Computed values

- TlBr (R3m, No. 160): r2SCAN+rVV10 formation energy -0.84 eV/atom [experimental value: TlBr (Pm-3m): formation enthalpy = -173.2 kJ/mol (298.15 K)]
- Mn5Pd14 (C2/m, No. 12): PBE formation energy -0.15 eV/atom
- Al2TeSe4 (I4/m): r2SCAN+rVV10 formation energy -0.72 eV/atom
- rock-salt CuI: r2SCAN+rVV10 formation energy 0.03 eV/atom [experimental value: CuI (marshite, F-43m): formation enthalpy = -0.351 eV/atom (298 K)]
- CuAl2Si2N5 (P2_1, No. 4): r2SCAN formation energy -1.18 eV/atom
- TlOF (Pnma, No. 62): r2SCAN formation energy -1.40 eV/atom
- Ag2TiO3 (Fddd): r2SCAN formation energy -1.64 eV/atom
- LiCuZr2S4 (C2/m, No. 12): r2SCAN formation energy -1.47 eV/atom